Calculated properties

r²SCAN+rVV10 predicts that the removal of one surface atom as H2O(g) on rearranged form of bare β-Ga2O3(010), after adsorbing 10.2 HCl per nm² (1.37 nm² cell) (remark: not checked against measurements; a rebuilt layer, which a real surface needn't reach; an upper bound) has a removal energy (at the easiest site found, with any ligands taken from the surface) of 1.62 eV.